crystal  case  method  remark  result
amorphous Ta2O5 with 4.7 OH/nm²  reaction MoCl5 → MoCl4* + Cl* at a full inhibitor layer of acetylacetone (enol) (bound by Hacac + OH* → C5H7O2* + H2O; 3.1 per nm²), lateral cell area 1.27 nm², under 10 Pa of gas  transition-state theory on rev-vdW-DF2//r2SCAN+rVV10  not checked against measurements; a product has no bond to the surface, and might desorb; a surface atom is drawn up, over an unknown barrier; from a constrained structure, not a true saddle; one patch of a glass that a learned potential made; other bonds change too; the product can fall back, so it assumes a further step that takes 1 s; the slab has a lower form; with estimated vibrations  log10 of the site-normalised net rate (s⁻¹) at 250 °C, parallel reactions not considered 1.8; log10 of the site-normalised net rate (s⁻¹) at 400 °C, parallel reactions not considered 1.4; log10 of the site-normalised net rate (s⁻¹) at 550 °C, parallel reactions not considered -0.1
Cu2O(100) with 5.6 bridging OH per nm² (a model of copper's native oxide)  reaction [C2H5O]* + Hf(NMe2)4 → NMe2* + [C2H5O]Hf(NMe2)3 (Hf(NMe2)4 = tetrakis(dimethylamido)hafnium) at a full inhibitor layer of ethanol (bound by EtOH + OH* → C2H5O* + H2O; 5.6 per nm²), 1.43 nm² cell, gas at 10 Pa  transition-state theory on HSE06-D3(BJ)//r2SCAN+rVV10  not checked against measurements; a higher saddle may lie on the way; from a constrained structure, not a true saddle; in the adsorbed product the ligand only bridges to the surface; with estimated vibrations  log10 of the site-normalised net rate (s⁻¹) at 150 °C, parallel reactions not considered -27.8; log10 of the site-normalised net rate (s⁻¹) at 250 °C, parallel reactions not considered -23.5; log10 of the site-normalised net rate (s⁻¹) at 350 °C, parallel reactions not considered -20.6
amorphous Al2O3 with 7.2 OH/nm²  reaction [C6H5N]H* + MoO2Cl2 → [C6H5N]MoO2Cl* + HCl at a full inhibitor layer of aniline (bound by aniline + OH* → C6H6N* + H2O; 4.5 per nm²), less one molecule per cell,, lateral cell area 1.11 nm², under 10 Pa of gas  transition-state theory on optB88-vdW//r2SCAN+rVV10  not checked against measurements; one patch of a glass that a learned potential made; the slab has a lower form; with estimated vibrations  log10 of the site-normalised net rate (s⁻¹) at 250 °C, parallel reactions not considered -1.4; log10 of the site-normalised net rate (s⁻¹) at 400 °C, parallel reactions not considered -1.4; log10 of the site-normalised net rate (s⁻¹) at 550 °C, parallel reactions not considered -1.3
clean ruthenium (0001) surface  reaction [C5H6O2]H* + MoO2Cl2 → [C5H6O2]MoOCl2(OH)* at a full inhibitor layer of acetylacetone (enol) (bound by Hacac → C5H7O2* + ½ H2; 2.5 per nm²), lateral cell area 1.57 nm², under 10 Pa of gas  transition-state theory on rev-vdW-DF2//r2SCAN+rVV10  not checked against measurements; the product can fall back, so it assumes a further step that takes 1 s; with estimated vibrations  log10 of the site-normalised net rate (s⁻¹) at 250 °C, parallel reactions not considered 3.9; log10 of the site-normalised net rate (s⁻¹) at 400 °C, parallel reactions not considered 0.2; log10 of the site-normalised net rate (s⁻¹) at 550 °C, parallel reactions not considered -2.2
methylated amorphous SiO2 with 2.8 Si-CH3/nm² and 1.4 OH/nm² (model of SiOCH)  reaction O-H* + SiH2(NEt2)2 → O-SiH2(NEt2)* + HNEt2 (SiH2(NEt2)2 = bis(diethylamino)silane) at a full inhibitor layer of (dimethylamino)trimethylsilane (bound by SiMe3(NMe2) + H* → SiC3H9* + C2H7N; 0.7 per nm²), lateral cell area 1.45 nm², under 10 Pa of gas  transition-state theory on HSE06-D3(BJ)//r2SCAN+rVV10  not checked against measurements; a higher saddle may lie on the way; an unconfirmed saddle; one patch of a glass that a learned potential made; the by-product is still bonded; the slab may have a lower form; with estimated vibrations  log10 of the site-normalised net rate (s⁻¹) at 150 °C, parallel reactions not considered -7.6; log10 of the site-normalised net rate (s⁻¹) at 250 °C, parallel reactions not considered -6.8; log10 of the site-normalised net rate (s⁻¹) at 350 °C, parallel reactions not considered -6.3
amorphous Si3N4 with surface densities of 4.3 NH2 and 4.3 NH per nm²  reaction N-H* + Ru(EtCp)2 → N-Ru(EtCp)* + EtCpH (Ru(EtCp)2 = bis(ethylcyclopentadienyl)ruthenium) at a full inhibitor layer of dichlorodimethylsilane (bound by SiMe2Cl2 + H* → SiC2H6Cl* + HCl; 2.6 per nm²), less one molecule per cell,, lateral cell area 1.16 nm², under 10 Pa of gas  transition-state theory on ωB97M-V//r2SCAN+rVV10  not checked against measurements; its edge-sharing tetrahedra may be unusually reactive; one patch of a glass that a learned potential made; the slab has a lower form; with estimated vibrations  log10 of the site-normalised net rate (s⁻¹) at 150 °C, parallel reactions not considered -27.0; log10 of the site-normalised net rate (s⁻¹) at 250 °C, parallel reactions not considered -22.1; log10 of the site-normalised net rate (s⁻¹) at 350 °C, parallel reactions not considered -18.8
amorphous RuO2 film on Ru(0001) bearing 3.8 OH/nm² (model of the native oxide on Ru)  reaction Ru(tmm)(CO)3 → Ru(tmm)(CO)2* + CO (Ru(tmm)(CO)3 = tricarbonyl(trimethylenemethane)ruthenium) at a full inhibitor layer of (dimethylamino)trimethylsilane (bound by SiMe3(NMe2) + H* → SiC3H9* + C2H7N; 2.5 per nm²), lateral cell area 1.57 nm², under 10 Pa of gas  transition-state theory on optB88-vdW//r2SCAN+rVV10  not checked against measurements; a surface atom is drawn up, over an unknown barrier; from a constrained structure, not a true saddle; its electronic state is in doubt; one patch of a glass that a learned potential made; the true top may be higher; with estimated vibrations  log10 of the site-normalised net rate (s⁻¹) at 150 °C, parallel reactions not considered -18.7; log10 of the site-normalised net rate (s⁻¹) at 250 °C, parallel reactions not considered -15.4; log10 of the site-normalised net rate (s⁻¹) at 350 °C, parallel reactions not considered -13.1
clean molybdenum (110) surface  reaction Mo(PhEt)2 → C16H19Mo* + H* (by C-H scission; Mo(PhEt)2 = bis(ethylbenzene)molybdenum) at a full inhibitor layer of acetic acid (bound by AcOH → C2H3O* + O* + ½ H2; 3.9 per nm²), lateral cell area 1.54 nm², under 10 Pa of gas  transition-state theory on r2SCAN+rVV10  not checked against measurements; assumes that the H is carried off; with estimated vibrations  log10 of the site-normalised net rate (s⁻¹) at 150 °C, parallel reactions not considered -17.4; log10 of the site-normalised net rate (s⁻¹) at 250 °C, parallel reactions not considered -14.4; log10 of the site-normalised net rate (s⁻¹) at 350 °C, parallel reactions not considered -12.4
amorphous TiO2 with 4.1 OH per nm²  reaction O-[C4H12NSi]* + Ru(EtCp)2 → O-Ru(EtCp)* + [C4H12NSi]EtCp* (Ru(EtCp)2 = bis(ethylcyclopentadienyl)ruthenium) at a full inhibitor layer of bis(dimethylamino)dimethylsilane (bound by SiMe2(NMe2)2 + H* → SiC4H12N* + C2H7N; 2.0 per nm²), less one molecule per cell,, 1.46 nm² cell, gas at 10 Pa  transition-state theory on r2SCAN+rVV10  not checked against measurements; an unconfirmed saddle; one patch of a glass that a learned potential made; the product can fall back, so it assumes a further step that takes 1 s; with estimated vibrations  log10 of the site-normalised net rate (s⁻¹) at 150 °C, parallel reactions not considered -38.7; log10 of the site-normalised net rate (s⁻¹) at 250 °C, parallel reactions not considered -34.1; log10 of the site-normalised net rate (s⁻¹) at 350 °C, parallel reactions not considered -31.0
TiN (100), bare  reaction AlMe2(OiPr) → C5H12AlO* + H* (by C-H scission, with the H going to the surface's N; AlMe2(OiPr) = isopropoxodimethylaluminium), lateral cell area 1.16 nm², under 10 Pa of gas  transition-state theory on rev-vdW-DF2//r2SCAN+rVV10  this method missed its lab check on sticking probabilities; the product can fall back, so it assumes a further step that takes 1 s  log10 of the site-normalised net rate (s⁻¹) at 150 °C, parallel reactions not considered -15.6; log10 of the site-normalised net rate (s⁻¹) at 250 °C, parallel reactions not considered -12.8; log10 of the site-normalised net rate (s⁻¹) at 350 °C, parallel reactions not considered -10.8; log10 of the site-normalised net rate (s⁻¹) at 450 °C, parallel reactions not considered -9.6
hydroxylated (-111) surface of monoclinic ZrO2, with 4.5 bridging OH groups per nm²  reaction MoO2Br2 → MoO2Br* + Br*, lateral cell area 1.33 nm², under 10 Pa of gas  transition-state theory on ωB97M-V//r2SCAN+rVV10  r2SCAN+rVV10 missed its lab check on sticking probabilities; an approximate top, which may be no true saddle; an unconfirmed saddle; includes a rearrangement of the surface; the adsorbed molecule has a nearly broken bond; the product can fall back, so it assumes a further step that takes 1 s; with estimated vibrations  log10 of the site-normalised net rate (s⁻¹) at 150 °C, parallel reactions not considered -1.2; log10 of the site-normalised net rate (s⁻¹) at 250 °C, parallel reactions not considered -1.1; log10 of the site-normalised net rate (s⁻¹) at 350 °C, parallel reactions not considered -0.9; log10 of the site-normalised net rate (s⁻¹) at 450 °C, parallel reactions not considered -0.9
Si0.5Ge0.5(100)-(2×1), with one H on each dimer atom  reaction aniline → NHPh* + H* (by N-H scission, opening one of the surface's Si-Ge bonds), 1.22 nm² cell, gas at 10 Pa  transition-state theory on ωB97M-V//r2SCAN+rVV10  r2SCAN+rVV10 missed its lab check on sticking probabilities; one random arrangement of the alloy; the product can fall back, so it assumes a further step that takes 1 s  log10 of the site-normalised net rate (s⁻¹) at 150 °C, parallel reactions not considered -7.0; log10 of the site-normalised net rate (s⁻¹) at 250 °C, parallel reactions not considered -7.1; log10 of the site-normalised net rate (s⁻¹) at 350 °C, parallel reactions not considered -8.1; log10 of the site-normalised net rate (s⁻¹) at 450 °C, parallel reactions not considered -8.8
clean tungsten (110) surface  reaction Ru(dmpd)2 → C14H21Ru* + H* (by C-H scission; Ru(dmpd)2 = bis(2,4-dimethylpentadienyl)ruthenium), lateral cell area 1.13 nm², under 10 Pa of gas  transition-state theory on r2SCAN+rVV10  this method missed its lab check on sticking probabilities; crowded by its periodic images; the adsorbed molecule has a nearly broken bond  log10 of the site-normalised net rate (s⁻¹) at 150 °C, parallel reactions not considered 4.2; log10 of the site-normalised net rate (s⁻¹) at 250 °C, parallel reactions not considered 4.1; log10 of the site-normalised net rate (s⁻¹) at 350 °C, parallel reactions not considered 4.1; log10 of the site-normalised net rate (s⁻¹) at 450 °C, parallel reactions not considered 4.1
(2×1)-reconstructed Si(100) with each dimer capped by one OH and one H (OH groups all on the same side of the row)  reaction Si-H* + MoO2Cl2 → Si-(MoO2Cl2·H)*, lateral cell area 1.18 nm², under 10 Pa of gas  transition-state theory on HSE06-D3(BJ)//r2SCAN+rVV10  r2SCAN+rVV10 missed its lab check on sticking probabilities; the product can fall back, so it assumes a further step that takes 1 s; with estimated vibrations  log10 of the site-normalised net rate (s⁻¹) at 150 °C, parallel reactions not considered -1.8; log10 of the site-normalised net rate (s⁻¹) at 250 °C, parallel reactions not considered -4.0; log10 of the site-normalised net rate (s⁻¹) at 350 °C, parallel reactions not considered -5.7; log10 of the site-normalised net rate (s⁻¹) at 450 °C, parallel reactions not considered -6.8
clean copper (111) surface  reaction AlMe2(OiPr) → AlMe(OiPr)* + Me* (AlMe2(OiPr) = isopropoxodimethylaluminium) at a full inhibitor layer of butanethiol (bound by BuSH → C4H9S* + ½ H2; 6.1 per nm²), lateral cell area 1.48 nm², under 10 Pa of gas  transition-state theory on r2SCAN+rVV10  not checked against measurements; from a constrained structure, not a true saddle; the final products' energy is unknown; the inhibitors move aside, over an unknown barrier; with estimated vibrations  log10 of the site-normalised net rate (s⁻¹) at 150 °C, parallel reactions not considered -53.0; log10 of the site-normalised net rate (s⁻¹) at 250 °C, parallel reactions not considered -43.2; log10 of the site-normalised net rate (s⁻¹) at 350 °C, parallel reactions not considered -36.5
amorphous HfO2 with 6.7 OH per nm²  reaction O-H* + TiCl4 → O-TiCl3* + HCl, 1.19 nm² cell, gas at 10 Pa  transition-state theory on rev-vdW-DF2//r2SCAN+rVV10  this method missed its lab check on sticking probabilities; includes a surface proton's move; one patch of a glass that a learned potential made; the adsorbed molecule has a nearly broken bond  log10 of the site-normalised net rate (s⁻¹) at 150 °C, parallel reactions not considered 4.2; log10 of the site-normalised net rate (s⁻¹) at 250 °C, parallel reactions not considered 4.2; log10 of the site-normalised net rate (s⁻¹) at 350 °C, parallel reactions not considered 4.2; log10 of the site-normalised net rate (s⁻¹) at 450 °C, parallel reactions not considered 4.1
amorphous Si2N2O (1.7 NH2/nm², 3.4 OH/nm², 3.4 NH/nm²)  reaction NH2* + BuSH → SBu* + NH3 (BuSH = butanethiol), lateral cell area 1.18 nm², under 10 Pa of gas  transition-state theory on r2SCAN+rVV10  this method missed its lab check on sticking probabilities; its edge-sharing tetrahedra may be unusually reactive; one patch of a glass that a learned potential made; the slab has a lower form  log10 of the site-normalised net rate (s⁻¹) at 150 °C, parallel reactions not considered -8.1; log10 of the site-normalised net rate (s⁻¹) at 250 °C, parallel reactions not considered -6.9; log10 of the site-normalised net rate (s⁻¹) at 350 °C, parallel reactions not considered -6.0; log10 of the site-normalised net rate (s⁻¹) at 450 °C, parallel reactions not considered -5.3
bare C54-TiSi2(001)  reaction MoO2Cl2 → MoO2Cl* + Cl* at a full inhibitor layer of (dimethylamino)trimethylsilane (bound by SiMe3(NMe2) → SiC3H9* + C2H6N*; 1.3 per nm²), less one molecule per cell,, 1.57 nm² cell, gas at 10 Pa  transition-state theory on rev-vdW-DF2//r2SCAN+rVV10  not checked against measurements; its electronic state is in doubt; the product can fall back, so it assumes a further step that takes 1 s; the slab has a lower form; with estimated vibrations  log10 of the site-normalised net rate (s⁻¹) at 250 °C, parallel reactions not considered -3.1; log10 of the site-normalised net rate (s⁻¹) at 400 °C, parallel reactions not considered -2.4; log10 of the site-normalised net rate (s⁻¹) at 550 °C, parallel reactions not considered -1.9
a-MoO3 surface (4.1 OH nm⁻²) representing the native oxide of molybdenum  reaction O-H* + HfCl4 → O-HfCl3* + HCl, lateral cell area 1.46 nm², under 10 Pa of gas  transition-state theory on rev-vdW-DF2//r2SCAN+rVV10  this method missed its lab check on sticking probabilities; one patch of a glass that a learned potential made  log10 of the site-normalised net rate (s⁻¹) at 150 °C, parallel reactions not considered 4.0; log10 of the site-normalised net rate (s⁻¹) at 250 °C, parallel reactions not considered 3.7; log10 of the site-normalised net rate (s⁻¹) at 350 °C, parallel reactions not considered 3.2; log10 of the site-normalised net rate (s⁻¹) at 450 °C, parallel reactions not considered 2.8
wurtzite CoO(0001) with 5.7 bridging OH per nm² (a model of cobalt's native oxide)  reaction [C2H3O2]* + MoCl5 → Cl* + [C2H3O2]MoCl4* at a full inhibitor layer of acetic acid (bound by AcOH + OH* → C2H3O2* + H2O; 5.7 per nm²), 1.40 nm² cell, gas at 10 Pa  transition-state theory on rev-vdW-DF2//r2SCAN+rVV10  not checked against measurements; from a constrained structure, not a true saddle; its electronic state is in doubt; other bonds change too; the adsorbed precursor is ionized, so this holds only at about one per cell; the product can fall back, so it assumes a further step that takes 1 s; this method nearly closes the oxide's gap; with estimated vibrations  log10 of the site-normalised net rate (s⁻¹) at 250 °C, parallel reactions not considered -10.2; log10 of the site-normalised net rate (s⁻¹) at 400 °C, parallel reactions not considered -10.9; log10 of the site-normalised net rate (s⁻¹) at 550 °C, parallel reactions not considered -11.3
clean cobalt (0001) surface  reaction MoOCl4 → MoCl4* + O*, lateral cell area 0.84 nm², under 10 Pa of gas  transition-state theory on optB88-vdW//r2SCAN+rVV10  r2SCAN+rVV10 missed its lab check on sticking probabilities; other bonds change too; the adsorbed molecule has a nearly broken bond; the path was followed in a higher electronic state; the product can fall back, so it assumes a further step that takes 1 s; with estimated vibrations  log10 of the site-normalised net rate (s⁻¹) at 150 °C, parallel reactions not considered -2.3; log10 of the site-normalised net rate (s⁻¹) at 250 °C, parallel reactions not considered -2.0; log10 of the site-normalised net rate (s⁻¹) at 350 °C, parallel reactions not considered -1.8; log10 of the site-normalised net rate (s⁻¹) at 450 °C, parallel reactions not considered -1.6
amorphous InGaZnO4 with 6.9 OH/nm²  reaction O-[C3H9Si]* + MoO2Cl2 → O-MoO2Cl* + [C3H9Si]Cl at a full inhibitor layer of (dimethylamino)trimethylsilane (bound by SiMe3(NMe2) + H* → SiC3H9* + C2H7N; 3.4 per nm²), lateral cell area 1.16 nm², under 10 Pa of gas  transition-state theory on rev-vdW-DF2//r2SCAN+rVV10  not checked against measurements; one patch of a glass that a learned potential made; the slab has a lower form; with estimated vibrations  log10 of the site-normalised net rate (s⁻¹) at 250 °C, parallel reactions not considered -20.6; log10 of the site-normalised net rate (s⁻¹) at 400 °C, parallel reactions not considered -16.5; log10 of the site-normalised net rate (s⁻¹) at 550 °C, parallel reactions not considered -13.9